Computed values

Formula & Symmetry & Case & Functional & Remark & Result \\
\hline
non-crystalline Al$_{2}$O$_{3}$ carrying 7.2 OH per nm² of surface & - & O atom (bonded to C and Ti; accepting an H bond from O; one of 3 alike) of intact adsorbed Ti(OMe)4, coverage 0.90 per nm² & HSE06 ΔSCF on r2SCAN+rVV10 geometries & its lab check passed, but had no case like this; one small patch, and a learned potential made the glass; the surface is metastable, as it has a lower form & O 1s core-electron binding energy (CEBE) from the adsorbate-free substrate's vacuum level on a scale anchored to one measured line 537.11 eV; O 1s binding energy shift relative to the substrate peak 1.12 eV \\
amorphous-phase HfO$_{2}$, θ(F) = 6.7 nm⁻² & - & ligand transfer F* + SiBr4 → Br* + SiFBr3, which hands Br to a top Hf atom (originally bonded to 5 F and 1 O), 1.19 nm² cell & transition-state theory on ωB97M-V//r2SCAN+rVV10 & r2SCAN+rVV10 missed its lab check on barriers; a higher saddle may lie on the way; one patch of a glass that a learned potential made; the barrier may be largely the molecule's release from another site; the surface is metastable, as it has a lower form & log10 of the rate of passing over the activation barrier in s⁻¹ per available site, gas reactant at 1 Torr, 150 °C -1.5; log10 of the rate of passing over the activation barrier in s⁻¹ per available site, gas reactant at 1 Torr, 250 °C -1.3; log10 of the rate of passing over the activation barrier in s⁻¹ per available site, gas reactant at 1 Torr, 350 °C -1.1; log10 of the rate coefficient in s⁻¹ for crossing the activation barrier from the adsorbed state, 150 °C 1.4; log10 of the rate coefficient in s⁻¹ for crossing the activation barrier from the adsorbed state, 250 °C 3.3; log10 of the rate coefficient in s⁻¹ for crossing the activation barrier from the adsorbed state, 350 °C 4.6 \\
C$_{2}$H$_{5}$* → C$_{2}$H$_{4}$* + H* on W(110) & - & - & harmonic transition-state theory on r2SCAN+rVV10//rev-vdW-DF2 & the same calculation in rev-vdW-DF2 missed its lab check on barriers & decadic logarithm of the forward rate coefficient in s⁻¹ at 200 °C 11.2; decadic logarithm of the forward rate coefficient in s⁻¹ at 300 °C 11.5; decadic logarithm of the forward rate coefficient in s⁻¹ at 400 °C 11.7; common logarithm of the rate constant of the back reaction in s⁻¹ per site, at 300 °C and unit coverages 3.7 \\
4H-SiC & P63mc & B on C's site next to interstitial H, 4H polytype, charge -1, spin 1/2, on the quasi-cubic site of C, about Cs symmetry, nucleus: B with 1 H at 1.31 Å and 4 Si at 1.93 to 1.99 Å, part of the defect, 1.31 Å from the atom with the most spin & hybrid DFT (HSE06) & this charge is never the stable one; rough, as it's sensitive to the k-mesh; in a test radical the isotropic part was over 25% off the all-electron value & smallest-magnitude principal value of the ¹¹B hyperfine tensor 17.3 MHz; intermediate-magnitude principal value of the ¹¹B hyperfine tensor 20.1 MHz; largest-magnitude principal value of the ¹¹B hyperfine tensor 27.6 MHz; core-polarization correction to the ¹¹B Fermi-contact hyperfine coupling -2.05 MHz \\
aqueous cleavage of the Si-O bond of Si(OH)2-O in the ring Si(OH)2O(Si(OH)2O)3 (a cluster model of SiO2) by acid hydrolysis with H3O⁺ & - & 3 further explicit waters, etchant at 1 mol/L, associative path & r2SCAN-D4/SMD//B3LYP-D4 & this method missed its lab check; probably too high, as the hydronium must stay beside the bond & Gibbs free energy of activation ΔG‡ at 25 °C for the greatest climb from the reactants or any previously reached minimum 81.1 kJ mol⁻¹; lg(k/s⁻¹) per bond from Eyring theory at 25 °C and c(etchant) = 1 mol/L -1.4 \\
clean Cu(111) & - & surface Cu atom (bonded to 9 Cu, and to Ru of the adsorbate; 0.1 Å above the adsorbate-free surface's top heavy atom; one of 3 alike) beside the adsorbed product of the step RuCp2 → Ru(C5H5)* + C5H5*, coverage 1.14 per nm² & PBEsol ΔSCF on r2SCAN+rVV10 geometries & its lab check passed, but had no case like this; the product may have lower forms & Cu 2p3/2 core-level binding energy (CLBE, Fermi-level reference, aligned to one measured peak) 932.53 eV; Cu 2p3/2 binding energy shift relative to the substrate peak -0.28 eV \\
amorphous TiO2 with 4.1 OH per nm² & - & reaction O-H* + MoF6 → O-MoF5* + HF (with that O pulled off the surface in the product's settled form), 1.46 nm² cell, gas at 10 Pa & transition-state theory on ωB97M-V//r2SCAN+rVV10 & r2SCAN+rVV10 missed its lab check on sticking probabilities; a higher saddle may lie on the way; an unconfirmed saddle; one patch of a glass that a learned potential made; with estimated vibrations & log10 of the net rate per site in s⁻¹ at 150 °C, ignoring competing reactions 3.4; log10 of the net rate per site in s⁻¹ at 250 °C, ignoring competing reactions 2.8; log10 of the net rate per site in s⁻¹ at 350 °C, ignoring competing reactions 2.4; log10 of the net rate per site in s⁻¹ at 450 °C, ignoring competing reactions 2.1 \\
wurtzite-structure AlN with 16.7% of its cation sites occupied by B & - & (0001) film at -3% biaxial strain, one quasi-random Al40B8N48 cell & DFT (r2SCAN) & the same calculation in HSE06 missed its lab check & calculated E$_{gap}$ (counting any defect levels) 4.69 eV \\
non-crystalline InGaZnO$_{4}$ with 6.9 surface OH groups per square nanometer & - & reaction O-H* + HfCl4 → O-HfCl3* + HCl at a full inhibitor layer of (dimethylamino)trimethylsilane (bound by SiMe3(NMe2) + H* → SiC3H9* + C2H7N; 3.4 per nm²), less one molecule per cell,, 1.16 nm² cell, gas at 10 Pa & transition-state theory on ωB97M-V//r2SCAN+rVV10 & not checked against measurements; from a constrained structure, not a true saddle; one patch of a glass that a learned potential made; the rate leaves out the wait in a deeper state, so may be far too fast; the slab has a lower form; the top may be a constrained point on the way into the layer; with estimated vibrations & log10 of the forward rate constant from the adsorbed state (s⁻¹) at 250 °C 9.7 \\
HfCp(NMe2)3 adsorbed on a free monolayer of MoS2, with one top S in 16 missing & - & coverage 0.72 per nm², intact & r2SCAN+rVV10 & not checked against measurements; the gap nearly closes, so it's sensitive to the cell and method & ΔE$_{ads}$ (negative means binding) -0.86 eV \\
molybdenum & Im-3m & boron in an interstitial position, in the lowest form on its migration path & DFT-PBEsol & this method missed its lab check & lowest principal elastic dipole moment (positive sign: defect expands the lattice) 11.4 eV; middle principal value of the elastic dipole tensor P$_{ij}$ (positive = expands the crystal) 11.4 eV; highest principal component of the elastic dipole tensor, P$_{max}$ (positive for expansion of the host) 27.1 eV \\
model SiOCH: methylated a-SiO$_{2}$, 2.8 Si-CH$_{3}$ nm⁻², 1.4 OH nm⁻² & - & (1,3-cyclohexadiene)(p-cymene)ruthenium adsorbed on a full inhibitor layer of (dimethylamino)trimethylsilane (bound by SiMe3(NMe2) + H* → SiC3H9* + C2H7N; 0.7 per nm²), 1.45 nm² cell & rev-vdW-DF2//r2SCAN+rVV10 & not checked against measurements; one patch of a glass that a learned potential made; the slab may have a lower form & adsorption energy for molecular (undissociated) adsorption, negative if favourable -0.73 eV \\